1. Ti3Mo3C4N2 in P4mm, tetragonal, in the Ti3Ta3C4N2 lattice: r²SCAN DOS within ~0.4 eV of EF 0.491 states/eV per atom
2. AlB2-type niobium diboride in P6/mmm, hexagonal: HSE DOS within ~0.4 eV of EF 0.289 states/eV per atom
3. PdPt3Ag4 in C222, orthorhombic: GGA-PBEsol DOS within ~0.4 eV of EF 0.814 states/eV per atom, GH 55.54 GPa, E_VRH 151.3 GPa, frequency of the highest optical mode at Γ in the computed cell 204.1 cm^-1, energy relative to the composition-weighted average of PdAg and PtAg in their I41/amd forms -3.925 meV/atom, ν_VRH 0.363
4. WC-type VN in P-6m2: SCAN+rVV10 DOS within ~0.4 eV of EF 0.190 states/eV per atom